When Y6SnGe2Te3 [C2/m] is calculated with r2SCAN+rVV10, the mean Bader atomic volume of yttrium is 16.8 Å^3, the mean Bader atomic volume of tin is 40.9 Å^3, the mean Bader atomic volume of germanium is 36.4 Å^3 and the mean Bader atomic volume of tellurium is 41.4 Å^3.